PET-MAD-S 1.6+D3(BJ) (machine-learned potential) run on BiSbSe4 (P-1) finished: G_VRH = 9.75 GPa, Young's modulus (Voigt–Reuss–Hill average) = 25.70 GPa, highest phonon frequency at q = 0 for the cell used in the calculation = 255.0 cm⁻¹, SbSe2–BiSe2 mixing energy (C2/m endmembers as reference) = 0.685 meV/atom, VRH Poisson's ratio = 0.318
PET-OMat-S+D3(BJ) (machine-learned potential) run on AlGa3Se4TeS (Pm) finished: G_VRH = 18.72 GPa, Young's modulus (Voigt–Reuss–Hill average) = 45.80 GPa, highest phonon frequency at q = 0 for the cell used in the calculation = 457.3 cm⁻¹, Ga4Se4TeS–Al4Se4TeS mixing energy (Pmm2 endmembers as reference) = 0.913 meV/atom, VRH Poisson's ratio = 0.223, longitudinal sound speed in the polycrystalline material = 3.492 km/s
MACE-MPA-0 (machine-learned potential) run on RbNaCuP (P21/m) finished: G_VRH = 9.94 GPa, Young's modulus (Voigt–Reuss–Hill average) = 25.28 GPa, highest phonon frequency at q = 0 for the cell used in the calculation = 341.5 cm⁻¹, VRH Poisson's ratio = 0.272, longitudinal sound speed in the polycrystalline material = 3.187 km/s, aggregate shear-wave velocity VS = 1.784 km/s
MACE-MPA-0+D3(BJ) (machine-learned potential) run on MgCd4Te5 (R3m) finished: G_VRH = 10.75 GPa, Young's modulus (Voigt–Reuss–Hill average) = 29.51 GPa, elastic modulus C11 = 57.73 GPa, elastic modulus C12 = 31.16 GPa, elastic modulus C13 = 26.77 GPa, elastic modulus C33 = 60.70 GPa
PET-MAD-S 1.6+D3(BJ) (machine-learned potential) run on NaBa2O6At (Fm-3m) finished: G_VRH = 56.89 GPa, Young's modulus (Voigt–Reuss–Hill average) = 139.7 GPa, elastic modulus C11 = 171.9 GPa, elastic modulus C12 = 42.39 GPa, elastic modulus C44 = 52.18 GPa, VRH Poisson's ratio = 0.228
SevenNet-0 (machine-learned potential) run on Mg2AuZn3 (R-3m) finished: G_VRH = 18.31 GPa, Young's modulus (Voigt–Reuss–Hill average) = 50.90 GPa, elastic modulus C11 = 102.5 GPa, elastic modulus C12 = 59.98 GPa, elastic modulus C13 = 66.50 GPa, elastic modulus C33 = 106.7 GPa
PET-OMat-S (machine-learned potential) run on Sc4PdGa3 (P4/mmm) finished: G_VRH = 33.58 GPa, Young's modulus (Voigt–Reuss–Hill average) = 88.79 GPa, elastic modulus C11 = 105.5 GPa, elastic modulus C12 = 77.87 GPa, elastic modulus C13 = 72.74 GPa, elastic modulus C33 = 94.18 GPa
PET-OMat-S (machine-learned potential) run on Ag4TeSe3S2 (Cm) finished: G_VRH = 8.26 GPa, Young's modulus (Voigt–Reuss–Hill average) = 23.34 GPa, highest phonon frequency at q = 0 for the cell used in the calculation = 349.1 cm⁻¹, Ag2Te2S–Ag2Se2S mixing energy (C2/m endmembers as reference) = -5.047 meV/atom, VRH Poisson's ratio = 0.412, longitudinal sound speed in the polycrystalline material = 3.118 km/s
EAM (force field) run on Pd2Cu4Ag (Cm) finished: G_VRH = 28.33 GPa, Young's modulus (Voigt–Reuss–Hill average) = 79.46 GPa, highest phonon frequency at q = 0 for the cell used in the calculation = 211.3 cm⁻¹, Pd2Ag5–Pd2Cu5 mixing energy (C2/m endmembers as reference) = 19.81 meV/atom, VRH Poisson's ratio = 0.403, longitudinal sound speed in the polycrystalline material = 4.170 km/s
MACE-MPA-0 (machine-learned potential) run on Ni8CuAg5 (Amm2) finished: G_VRH = 52.70 GPa, Young's modulus (Voigt–Reuss–Hill average) = 139.3 GPa, highest phonon frequency at q = 0 for the cell used in the calculation = 235.1 cm⁻¹, Ni4Cu3–Ni4Ag3 mixing energy (I4/mmm endmembers as reference) = 21.47 meV/atom, VRH Poisson's ratio = 0.322, longitudinal sound speed in the polycrystalline material = 4.623 km/s
PET-MAD-S 1.6 (machine-learned potential) run on BaW3Se3 (P63/m) finished: G_VRH = 29.55 GPa, Young's modulus (Voigt–Reuss–Hill average) = 74.95 GPa, elastic modulus C11 = 70.66 GPa, elastic modulus C12 = 34.43 GPa, elastic modulus C13 = 31.97 GPa, elastic modulus C33 = 181.8 GPa
PET-OMat-S (machine-learned potential) run on InGa3AlP5 (Cm) finished: G_VRH = 43.57 GPa, Young's modulus (Voigt–Reuss–Hill average) = 109.0 GPa, VRH Poisson's ratio = 0.251, Vickers hardness HV from an empirical formula = 6.578 GPa, longitudinal sound speed in the polycrystalline material = 5.839 km/s, aggregate shear-wave velocity VS = 3.369 km/s
DFT (PBEsol) run on paratellurite (TeO2) finished: G_VRH = 29.04 GPa, Young's modulus (Voigt–Reuss–Hill average) = 71.48 GPa, elastic modulus C11 = 58.65 GPa, elastic modulus C12 = 43.34 GPa, elastic modulus C13 = 20.53 GPa, elastic modulus C33 = 117.2 GPa; vs observed: shear modulus = 18.99 GPa (tetragonal, 298 K, Hill average from single-crystal constants, ultrasonic pulse), Young's modulus = 45 GPa, C11 = 55.9 GPa (paratellurite), C12 = 51.6 GPa, C13 = 21.2 GPa (paratellurite, 298 K), C33 = 108.5 GPa (paratellurite, 298 K)
MACE-MPA-0 (machine-learned potential) run on Pt12GaPbAl2 (I4/mmm) finished: G_VRH = 57.24 GPa, Young's modulus (Voigt–Reuss–Hill average) = 157.7 GPa, highest phonon frequency at q = 0 for the cell used in the calculation = 230.5 cm⁻¹, Pt6PbAl–Pt6GaAl mixing energy (P4/mmm endmembers as reference) = 12.74 meV/atom, VRH Poisson's ratio = 0.378, longitudinal sound speed in the polycrystalline material = 4.074 km/s
PET-MAD-S 1.6 (machine-learned potential) run on Cs2Rb2Ag3AuS2Se2 (P1) finished: G_VRH = 6.34 GPa, Young's modulus (Voigt–Reuss–Hill average) = 16.68 GPa, highest phonon frequency at q = 0 for the cell used in the calculation = 329.6 cm⁻¹, CsRbAg2SSe–CsRbAu2SSe mixing energy (Amm2 endmembers as reference) = -7.401 meV/atom, VRH Poisson's ratio = 0.314, longitudinal sound speed in the polycrystalline material = 2.306 km/s
SevenNet-0 (machine-learned potential) run on PdNi5 (P-62m) finished: G_VRH = 67.42 GPa, Young's modulus (Voigt–Reuss–Hill average) = 182.5 GPa, elastic modulus C11 = 292.2 GPa, elastic modulus C12 = 172.7 GPa, elastic modulus C13 = 143.8 GPa, elastic modulus C33 = 366.2 GPa
PET-OMat-S (machine-learned potential) run on RhPdBi4 (P4/mmm) finished: G_VRH = 29.49 GPa, Young's modulus (Voigt–Reuss–Hill average) = 79.28 GPa, elastic modulus C11 = 121.5 GPa, elastic modulus C12 = 77.44 GPa, elastic modulus C13 = 57.49 GPa, elastic modulus C33 = 136.0 GPa
hybrid DFT (HSE06) run on BaSrO2 (P4/mmm) finished: G_VRH = 45.76 GPa, Young's modulus (Voigt–Reuss–Hill average) = 115.8 GPa, elastic modulus C11 = 142.6 GPa, elastic modulus C12 = 53.42 GPa, elastic modulus C13 = 50.77 GPa, elastic modulus C33 = 146.7 GPa
MACE-MPA-0 (machine-learned potential) run on Ba2SrTiAl2O9 (P-3m1) finished: G_VRH = 79.46 GPa, Young's modulus (Voigt–Reuss–Hill average) = 203.6 GPa, elastic modulus C11 = 267.8 GPa, elastic modulus C12 = 104.1 GPa, elastic modulus C13 = 96.75 GPa, elastic modulus C33 = 266.4 GPa
PET-OMat-S (machine-learned potential) run on Mg2Hg2Pb3GeAs8 (C2) finished: G_VRH = 18.01 GPa, Young's modulus (Voigt–Reuss–Hill average) = 47.47 GPa, highest phonon frequency at q = 0 for the cell used in the calculation = 275.4 cm⁻¹, MgHgPb2As4–MgHgGe2As4 mixing energy (I-4 endmembers as reference) = 5.428 meV/atom, VRH Poisson's ratio = 0.318, longitudinal sound speed in the polycrystalline material = 3.324 km/s
hybrid DFT (HSE06) run on CsRb2Au3As2 (R-3m) finished: G_VRH = 8.30 GPa, Young's modulus (Voigt–Reuss–Hill average) = 21.69 GPa, elastic modulus C11 = 27.56 GPa, elastic modulus C12 = 9.33 GPa, elastic modulus C13 = 15.03 GPa, elastic modulus C33 = 41.50 GPa
PET-OMAD-S (machine-learned potential) run on Nb3S (Pm-3n) finished: G_VRH = 59.83 GPa, Young's modulus (Voigt–Reuss–Hill average) = 159.7 GPa, elastic modulus C11 = 260.9 GPa, elastic modulus C12 = 111.1 GPa, elastic modulus C44 = 51.46 GPa, VRH Poisson's ratio = 0.335
EAM (force field) run on MgNiPd3Ag4 (Imm2) finished: G_VRH = 34.54 GPa, Young's modulus (Voigt–Reuss–Hill average) = 93.96 GPa, highest phonon frequency at q = 0 for the cell used in the calculation = 310.1 cm⁻¹, MgPd4Ag4–MgNi4Ag4 mixing energy (I4/mmm endmembers as reference) = 1.340 meV/atom, VRH Poisson's ratio = 0.360, longitudinal sound speed in the polycrystalline material = 4.075 km/s
PET-OMat-S (machine-learned potential) run on LaRuNAs (P4/nmm) finished: G_VRH = 64.07 GPa, Young's modulus (Voigt–Reuss–Hill average) = 166.6 GPa, elastic modulus C11 = 189.1 GPa, elastic modulus C12 = 89.17 GPa, elastic modulus C13 = 115.8 GPa, elastic modulus C33 = 256.8 GPa